Simulation summary

ThCu2P2 [P-3m1, No. 164] by DFT-r2SCAN => formation energy from the elements -0.9 eV/atom
Sr3CaIrO6 [R-3c], N substituting for O, 1 in 24 by HISS (remark: doubtful: the cell isn't fully relaxed) => calculated largest gap near E_F 2.351 eV, calculated energy separation between the highest filled and lowest empty states 2.351 eV, net spin magnetization integrated over the cell 5 μ_B, maximum atom-resolved spin moment 0.699 μ_B
ordered CuIn0.5Al0.5S2 [I-42m, No. 121], (100) face, film thickness 10.8 Å by DFT-r2SCAN => EA 4.1 eV
Zr2AgIn [I4/mmm, No. 139], Pb substitutional on In, 1 of 8 replaced by DFT-PBEsol => density of states within about 0.4 eV of the Fermi energy 0.920 states/eV per atom
ordered Au2C3Se1.5S1.5 [P1, No. 1] by PET-OMAD-S (machine-learned potential) => VRH shear modulus G 14.13 GPa, E_Hill 35.99 GPa, largest normal-mode wavenumber at the simulation cell's Brillouin-zone center 1469 cm-1, ν_H 0.273, polycrystalline longitudinal sound velocity 2.590 km/s, v_t (polycrystal) 1.447 km/s
KTlCdSnTe4 [I222, No. 23], (010) face, film thickness 12.6 Å by DFT-HSE06 => EA 4.0 eV
TiNbCAs [P-6m2, No. 187] by DFT-PBEsol => bulk modulus B_0 205 GPa
Pd8Ga2Ge [Immm, No. 71] by DFT-HSE06 => density of states within about 0.4 eV of the Fermi energy 0.288 states/eV per atom
D019 WIr3 [P6_3/mmc, No. 194], Ni substitutional on W, 1 of 6 replaced by DFT-HSE06 => density of states within about 0.4 eV of the Fermi energy 0.319 states/eV per atom, spin polarization ratio near the Fermi energy -0.29 %, net spin magnetization integrated over the cell 1.995 μ_B, maximum atom-resolved spin moment 1.522 μ_B
MnAl [Pmma, No. 51] by DFT-HSE06 => density of states within about 0.4 eV of the Fermi energy 0.419 states/eV per atom, spin polarization ratio near the Fermi energy -39.75 %, maximum atom-resolved spin moment 3.571 μ_B; vs expt.: MnAl (τ, P4/mmm): ordered moment 1.94 μB (for Mn)
In2AlN3 [P-3m1, No. 164], (11-20) face, film thickness 7.9 Å by HISS => calculated minimum direct band gap 0.416 eV
Ni6Ge2Si [P-62m, No. 189], Pt substitutional on Ni (13-fold site), 1 of 18 replaced by DFT (LDA) => density of states within about 0.4 eV of the Fermi energy 0.350 states/eV per atom
Fe3B7O13Cl [R3c], neutral B vacancy (site 3 of 3), 48-atom cell, from the pure elements by r2SCAN-L (remark: doubtful: it includes the strain energy of another functional's geometry) => formation energy 5.4 eV
FeCo5Pd [R3m, No. 160], (11-20) face, film thickness 3.8 Å by DFT-r2SCAN (remark: doubtful: it includes the strain energy of another functional's geometry) => surface energy σ 2.2 J m⁻²
CaPtGe [P2_1/c, No. 14] by DFT-HSE06 => density of states within about 0.4 eV of the Fermi energy 0.199 states/eV per atom
Mo5B2As [I4/mcm, No. 140] by DFT-PBEsol => formation energy from the elements -0.3 eV/atom